DFT results

[DFT-LDA] ZrSnS4 in P2/m, No. 10, 2D form, 2 layers: E_vac − E_VBM = 6.72 eV
[MACE-MPA-0 (machine-learned potential)] HfTiN(0 1 0) in Cmmm, No. 65, 15.0 Å film: surface energy σ = 2.33 J m⁻²
[DFT-LDA] Sc2InN3(1 1 0) in I4/mmm, No. 139, 9.2 Å film: conduction band minimum below the vacuum level = 3.27 eV
[DFT (PBEsol)] PtNiAl2(1 0 0) in Pmn2_1, No. 31, 8.2 Å film: average nearest-neighbor distance = 2.465 Å, film thickness measured between the outermost atomic centers = 6.183 Å, shortest interatomic contact = 2.421 Å